DFT results

formula  system  functional  remark  result
hydroxylated monoclinic ZrO2(-111) facet bearing 4.5 bridging OH groups per square nanometer  reaction O-H* + Ru(EtCp)2 → O-Ru(EtCp)* + EtCpH (Ru(EtCp)2 = bis(ethylcyclopentadienyl)ruthenium) at a full inhibitor layer of butanethiol (bound by BuSH + OH* → C4H9S* + H2O; 3.0 per nm²), at a gas pressure of 10 Pa, in a 1.33 nm² simulation cell  transition-state theory on ωB97M-V//r2SCAN+rVV10  not checked against measurements; from a constrained structure, not a true saddle; with estimated vibrations  log10 of the rate constant of the reaction from the adsorbed state in s⁻¹ (250 °C) -25.3
a-Al2O3 with an OH site density of 7.2 sites/nm²  reaction Mo(MeCp)(CO)2(NO) → Mo(MeCp)(CO)(NO)* + CO (Mo(MeCp)(CO)2(NO) = dicarbonyl(methylcyclopentadienyl)(nitrosyl)molybdenum) at a full inhibitor layer of acetylacetone (enol) (bound by Hacac + OH* → C5H7O2* + H2O; 3.6 per nm²), less one molecule per cell,, at a gas pressure of 10 Pa, in a 1.11 nm² simulation cell  transition-state theory on HSE06-D3(BJ)//r2SCAN+rVV10  not checked against measurements; one patch of a glass that a learned potential made; the slab has a lower form; with estimated vibrations  log10 of the rate constant of the reaction from the adsorbed state in s⁻¹ (250 °C) -10.4
a-HfO2 with an OH site density of 6.7 sites/nm²  reaction O-H* + AlMe2(OiPr) → O-AlMe(OiPr)* + CH4 (AlMe2(OiPr) = isopropoxodimethylaluminium), at a gas pressure of 10 Pa, in a 1.19 nm² simulation cell  transition-state theory on ωB97M-V//r2SCAN+rVV10  r2SCAN+rVV10 missed its lab check on sticking probabilities; includes a rearrangement of the surface; one patch of a glass that a learned potential made; with estimated vibrations  log10 of the rate constant of the reaction from the adsorbed state in s⁻¹ (250 °C) 2.1
bare Mo(110)  reaction MoO2Cl2 → MoO2Cl* + Cl* at a full inhibitor layer of pivalic acid (bound by tBuCOOH → C5H9O* + O* + ½ H2; 2.6 per nm²), 1.54 nm² cell, gas at 10 Pa  transition-state theory on optB88-vdW//r2SCAN+rVV10  not checked against measurements; from a constrained structure, not a true saddle; the top may be a constrained point on the way into the layer; with estimated vibrations  log10 of the rate constant of the reaction from the adsorbed state in s⁻¹ (400 °C) 8.3
a-TiO2 with an OH site density of 4.1 sites/nm²  reaction [C6H5N]H* + Hf(NMe2)4 → [C6H5N]Hf(NMe2)3* + HNMe2 (Hf(NMe2)4 = tetrakis(dimethylamido)hafnium) at a full inhibitor layer of aniline (bound by aniline + OH* → C6H6N* + H2O; 2.7 per nm²), at a gas pressure of 10 Pa, in a 1.46 nm² simulation cell  transition-state theory on rev-vdW-DF2//r2SCAN+rVV10  not checked against measurements; one patch of a glass that a learned potential made; with estimated vibrations  log10 of the rate constant of the reaction from the adsorbed state in s⁻¹ (250 °C) -2.6
amorphous SiO2 with 4.1 OH per nm²  reaction Mo(CO)6 → Mo(CO)5* + CO at a full inhibitor layer of butylphosphonic acid (bound by BuPO3H2 + OH* → PC4H10O3* + H2O; 3.4 per nm²), 1.45 nm² cell, gas at 10 Pa  transition-state theory on optB88-vdW//r2SCAN+rVV10  not checked against measurements; from a constrained structure, not a true saddle; one patch of a glass that a learned potential made; the slab has a lower form; with estimated vibrations  log10 of the rate constant of the reaction from the adsorbed state in s⁻¹ (250 °C) -10.6
(0001) surface of β-Si3N4 with 6.0 OH and 6.0 NH groups per square nanometre  reaction O-[C4H12NSi]* + Ru(EtCp)2 → O-Ru(EtCp)* + [C4H12NSi]EtCp (Ru(EtCp)2 = bis(ethylcyclopentadienyl)ruthenium) at a full inhibitor layer of bis(dimethylamino)dimethylsilane (bound by SiMe2(NMe2)2 + H* → SiC4H12N* + C2H7N; 2.0 per nm²), less one molecule per cell,, at a gas pressure of 10 Pa, in a 1.50 nm² simulation cell  transition-state theory on ωB97M-V//r2SCAN+rVV10  not checked against measurements; from a constrained structure, not a true saddle; the slab has a lower form; with estimated vibrations  log10 of the rate constant of the reaction from the adsorbed state in s⁻¹ (250 °C) -48.1
Cu2O(100) with 5.6 bridging OH per nm² (a model of copper's native oxide), carrying the product of O-H* + Ru(PhEt)(Et-chd) → O-Ru(PhEt)(Et-chd·H)*  reaction Ru(PhEt)(Et-chd·H)* + H2 → RuH(PhEt)(Et-chd·H)* + H* (with that H on an atom that held the fragment), at a gas pressure of 10 Pa, in a 1.43 nm² simulation cell  transition-state theory on optB88-vdW//r2SCAN+rVV10  not checked against measurements; a lower path may exist; with estimated vibrations  log10 of the rate constant of the reaction from the adsorbed state in s⁻¹ (250 °C) 0.3
clean copper (111) surface  reaction Hf(OtBu)4 → C16H35HfO4* + H* (by C-H scission; Hf(OtBu)4 = tetrakis(tert-butoxo)hafnium) at a full inhibitor layer of butylphosphonic acid (bound by BuPO3H2 → PC4H10O3* + ½ H2; 5.4 per nm²), less one molecule per cell,, at a gas pressure of 10 Pa, in a 1.48 nm² simulation cell  transition-state theory on rev-vdW-DF2//r2SCAN+rVV10  not checked against measurements; a surface atom is drawn up, over an unknown barrier; from a constrained structure, not a true saddle; the inhibitors move aside, over an unknown barrier; the reference layer relaxed to a lower form; with estimated vibrations  log10 of the rate constant of the reaction from the adsorbed state in s⁻¹ (250 °C) -20.5
a-Ta2O5 with an OH site density of 4.7 sites/nm²  reaction Ru(acac)2(CO)2 → Ru(acac)(CO)2* + acac* (Ru(acac)2(CO)2 = bis(acetylacetonato)dicarbonylruthenium), at a gas pressure of 10 Pa, in a 1.27 nm² simulation cell  transition-state theory on ωB97M-V//r2SCAN+rVV10  r2SCAN+rVV10 missed its lab check on sticking probabilities; crowded by its periodic images; from a constrained structure, not a true saddle; one patch of a glass that a learned potential made; the slab has a lower form; with estimated vibrations  log10 of the rate constant of the reaction from the adsorbed state in s⁻¹ (250 °C) -7.7
clean TiN(100)  reaction InMe3 → C3H8In* + H* (by C-H scission, with the H going to the surface's N; InMe3 = trimethylindium), at a gas pressure of 10 Pa, in a 1.16 nm² simulation cell  transition-state theory on optB88-vdW//r2SCAN+rVV10  r2SCAN+rVV10 missed its lab check on sticking probabilities; with estimated vibrations  log10 of the rate constant of the reaction from the adsorbed state in s⁻¹ (250 °C) 1.0
clean ruthenium (0001) surface  reaction Mo(MeCp)(CO)2(NO) → Mo(MeCp)(CO)2* + NO* (Mo(MeCp)(CO)2(NO) = dicarbonyl(methylcyclopentadienyl)(nitrosyl)molybdenum), at a gas pressure of 10 Pa, in a 1.01 nm² simulation cell  transition-state theory on optB88-vdW//r2SCAN+rVV10  r2SCAN+rVV10 missed its lab check on sticking probabilities; with estimated vibrations  log10 of the rate constant of the reaction from the adsorbed state in s⁻¹ (250 °C) 7.4
clean C54-TiSi2(001) surface  reaction MoCl5 → MoCl4* + Cl* at a full inhibitor layer of trimethoxy(propyl)silane (bound by Si(nPr)(OMe)3 → SiC5H13O2* + CH3O*; 1.3 per nm²), at a gas pressure of 10 Pa, in a 1.57 nm² simulation cell  transition-state theory on optB88-vdW//r2SCAN+rVV10  not checked against measurements; an unconfirmed saddle; other bonds change too; the inhibitors move aside, over an unknown barrier; the slab has a lower form; with estimated vibrations  log10 of the rate constant of the reaction from the adsorbed state in s⁻¹ (400 °C) 12.4
native cobalt oxide, modelled as wurtzite CoO(0001) with 5.7 bridging OH/nm²  reaction MoCl5 → MoCl4* + Cl* at a full inhibitor layer of butanethiol (bound by BuSH + OH* → C4H9S* + H2O; 5.7 per nm²), at a gas pressure of 10 Pa, in a 1.40 nm² simulation cell  transition-state theory on optB88-vdW//r2SCAN+rVV10  not checked against measurements; a higher saddle may lie on the way; a surface atom is drawn up, over an unknown barrier; from a constrained structure, not a true saddle; its electronic state is in doubt; the top may be a constrained point on the way into the layer; this method nearly closes the oxide's gap; with estimated vibrations  log10 of the rate constant of the reaction from the adsorbed state in s⁻¹ (400 °C) -5.8
clean tungsten (110) surface  reaction [C4H7O]* + HfCl4 → Cl* + [C4H7O]HfCl3* at a full inhibitor layer of butanoic acid (bound by nPrCOOH → C4H7O* + O* + ½ H2; 4.0 per nm²), at a gas pressure of 10 Pa, in a 1.48 nm² simulation cell  transition-state theory on optB88-vdW//r2SCAN+rVV10  not checked against measurements; with estimated vibrations  log10 of the rate constant of the reaction from the adsorbed state in s⁻¹ (250 °C) 7.0
model Ru native oxide: disordered RuO2 overlayer on Ru(0001), 3.8 OH per nm²  reaction O-H* + Hf(NMe2)4 → O-Hf(NMe2)3* + HNMe2 (Hf(NMe2)4 = tetrakis(dimethylamido)hafnium) at a full inhibitor layer of aniline (bound by aniline + OH* → C6H6N* + H2O; 3.8 per nm²), less one molecule per cell,, at a gas pressure of 10 Pa, in a 1.57 nm² simulation cell  transition-state theory on optB88-vdW//r2SCAN+rVV10  not checked against measurements; from a constrained structure, not a true saddle; its electronic state is in doubt; one patch of a glass that a learned potential made; the top may be a constrained point on the way into the layer; with estimated vibrations  log10 of the rate constant of the reaction from the adsorbed state in s⁻¹ (250 °C) 3.7